Calculated properties

4H-SiC, complex of the C self-interstitial and a substitutional Mg impurity at the Si site, 4H polytype, charge -2, Cs symmetry, local vibrational mode: the 2nd highest of 3, mainly a stretch of Si-C
functional: r2SCAN meta-GGA
remark: may lie within the host's longitudinal optical band
angle between the c axis and the displacement of the defect C atom: 54 degrees

wurtzite GaN in P6$_{3}$mc, complex of a substitutional Mg impurity at the Ga site and a substitutional B impurity at the Ga site, charge -1, C1 symmetry, local vibrational mode: the 2nd highest of 8
functional: r2SCAN meta-GGA
remark: may lie within the host's longitudinal optical band
angle between the c axis and the displacement of the defect B atom: 39 degrees